Simulation summary

According to r2SCAN, K2TiTeO6 in Fm-3m, No. 225 (remark: doubtful: two programs disagree under PBEsol) has a static dielectric constant of 38.
At the HSE06 level, Mg2Cd3Se2Te3 in Imm2, No. 44 shows a calculated smallest direct gap of 1.913 eV.
According to mTASK, Sc2InGaN4 in P3m1 (+0.8% uniaxial strain along [0001]) has a calculated smallest direct gap of 2.302 eV.
According to PET-OMAD-S+D3(BJ) (machine-learned potential), AlSiCN in P3m1, No. 156 (+1.5% biaxial strain in the (11-20) plane) has an energy relative to the unstrained cell of 6.537 meV/atom and a mean in-plane stress, positive in tension of 6.650 GPa.